Simulation summary

2H-SnS2 | PBE+D3(BJ) | calculated smallest direct gap: 1.730 eV [measured: smallest direct gap = 2.88 eV (CdI2 type (C6), direct transition, optical absorption)]
Sr2ZrTaO6 (space group P4/mmm), at the lattice parameters of Ba2ZrTaO6 | r²SCAN | density of states within about 0.2 eV of the Fermi level: 0.204 states/eV per atom
perovskite-type RbNbO3 (space group Amm2), under biaxial strain of -1.5% in the (001) plane | r²SCAN | calculated smallest direct gap: 3.445 eV
PbZnS2 (space group P-6m2) | LDA | formation energy: -0.51 eV/atom
LaLuAl2O6 (space group R32), under biaxial strain of +1.2% in the (0001) plane | GGA-PBEsol | strain normal to the (0001) plane: -0.592 %
Rh2CuAl2 (space group P3m1) | MACE-MPA-0 (machine-learned potential) | shear modulus (Hill average): 36.00 GPa | Young's modulus (Hill average): 99.61 GPa | elastic constant C11: 204.3 GPa | elastic constant C12: 125.7 GPa | elastic constant C13: 91.67 GPa | elastic constant C33: 258.5 GPa
Ga3SeS2 (space group C2/m), under biaxial strain of +0.8% in the (010) plane | PBE+D3(BJ) | hole mass (harmonic mean over directions): 0.342 m_e | energy relative to the unstrained cell: 0.633 meV/atom | mean in-plane stress, positive in tension: 0.552 GPa
CoRu2O4 (space group Fd-3m) | GGA-PBEsol (remark: doubtful) | density of states within about 0.4 eV of the Fermi level: 1.317 states/eV per atom
Te (space group Pm-3m) | PBE+D3(BJ) (remark: doubtful) | energy relative to the C2/m structure: -0.02 meV/atom
SnSi7 (space group R3), on the lattice of GeSi7 | GGA-PBE | mean distance to the nearest neighbour: 2.362 Å | mean distance from the Sn site to its 4 nearest neighbours: 2.586 Å
Au2In (space group P63/mmc) | LAK | density of states within about 0.2 eV of the Fermi level: 0.242 states/eV per atom
InB2N3 (space group Fmm2) | r2SCAN+rVV10 | formation energy: -0.68 eV/atom